Simulation summary

wet-etch step in which HF and H₃O⁺ in water jointly break the Ga-N bond of the GaN cluster model Ga(OH)F(H₂O)-NHGa(OH)₂(H₂O), 3 further explicit waters, etchant at 1 mol/L, its parts already together, a path on which the metal first binds the new group
functional: LC-ωPBE-D3(BJ)/SMD//B3LYP-D4
remark: this method missed its lab check; in ωB97M-V/SMD it lies below a neighboring minimum, so is no barrier from that side; includes the metal's uptake of water; the metal may hold too few waters; forms with a further bridge, which can be much lower, were left out
Gibbs free energy change at 25 °C from the separated reactants to transition state 1 (Ga-F bond-forming step): -29.2 kJ mol⁻¹

monoclinic HfO₂ (space group #14), defect pair of a vacancy on the O sublattice and a S dopant on an O site, on the O site with 3 Hf neighbours at a mean 2.08 Å and the O site with 3 Hf neighbours at a mean 2.08 Å, net spin 1 μB at charge +3 and 0 μB at charge +2, in a metastable form at charge +2
functional: HSE06
remark: it has rearranged away from the named sites; one charge is never the lowest (negative U); such energies were too low in their lab check
photon energy of vertical emission on electron capture at charge +3, if radiative: 3.33 eV
vertical photoionisation energy for electron release from charge state +2: 5.63 eV

bare Nb(110), ordered monolayer of the carboxylic acid C9H18O2 (R-COOH → RCOO* + ½ H2, R = octyl), 3.72 molecules per nm², 2 per cell
functional: rev-vdW-DF2
remark: not checked against measurements; a carboxylate has bent over, and binds through its carbon too
energy change per molecule on reaction of the gas with the uncoated surface (negative if energy is released): -3.85 eV
monolayer formation energy per unit area from the uncoated surface and the gas (negative if favourable): -14.3 eV/nm²

hydroxylated α-Al₂O₃(0001) (15.3 bridging OH/nm²), band of the symmetric Ru-C stretch of CH bonded to two C and Ru (one mode per cell) at the reacting site after the step O-H* + RuCp2 → O-Ru(C5H5)* + CpH, 1.4 nm² cell
functional: rev-vdW-DF2
remark: not checked against measurements; the product may have lower forms; less sure, as it couples to atoms that were held
IR intensity per cell from the dynamic dipole normal to the surface: 3.6 km/mol

borophosphosilicate glass with three B and two P to 14 Si (modelled as Si28B6P4O75), reaction B-O + H2S → B-SH + H-O of one molecule with one B-O bond, at one 1.37 Å bond picked for a low transition state, with the attacked B bonded to 3 O, and the leaving O to 1 B and 1 Si at an angle of 118° to the bond
functional: r2SCAN on r2SCAN+rVV10 geometries
remark: barely checked against measurements; the glass is a bond-switching model; probably about 0.2 eV too low, to judge by coupled cluster on molecules; the attacked bond doesn't fully break; a higher saddle may lie on the way
E_TS (vs. free gas + empty glass): 1.32 eV
activation energy relative to the molecule's lowest-energy state next to the bond: 1.50 eV

MgZnO₂ (space group #26), Mo dopant on a Mg site, an ordered alloy
functional: r²SCAN
nearest-neighbour distance d_NN of Mo (neighbour: O), charge +4: 1.79 Å
off-center displacement of Mo (charge state +4): 0.06 Å
nearest-neighbour distance d_NN of Mo (neighbour: O), charge +3: 1.84 Å
off-center displacement of Mo (charge state +3): 0.17 Å
nearest-neighbour distance d_NN of Mo (neighbour: O), charge +2: 1.93 Å
off-center displacement of Mo (charge state +2): 0.27 Å

reaction Ru(acac)3* + O* → Ru(acac)2* + CH3C(O)2CHC(CH3)O* on Ru(10-15) precovered with 5.9 O per nm², 1.69 nm² cell, acac: acetylacetonate
functional: r2SCAN+rVV10//rev-vdW-DF2
remark: the same calculation in rev-vdW-DF2 missed its lab check on clean surfaces' barriers; the layer rearranges into a higher form than its reference, and a lower one may exist; the search may have missed a lower arrangement of the layer; the barrier may be too low, as DFT didn't follow the whole path; DFT didn't follow the whole path
activation barrier from reactants adsorbed at infinite separation: 1.92 eV

shorted metal-ferroelectric-metal structure of Pca2_1 HfO₂(001) with Ti-terminated TiN(111) as top and bottom electrodes, 8 cation planes thick, rock-salt TiN strained to fit the film, abrupt single-domain model, polarization counted from cubic fluorite, with 1/2 O removed and 1/2 N added for each outermost cation at its top interface, polarized toward the top interface, planes counted from the interface that the polarization points away from
functional: r2SCAN+rVV10
remark: not checked against measurements
cation ⟨q_Bader⟩ in cation layer 1: 2.15 e
cation ⟨q_Bader⟩ in cation layer 2: 2.65 e
cation ⟨q_Bader⟩ in cation layer 3: 2.66 e
cation ⟨q_Bader⟩ in cation layer 4: 2.66 e
cation ⟨q_Bader⟩ in cation layer 5: 2.66 e
cation ⟨q_Bader⟩ in cation layer 6: 2.65 e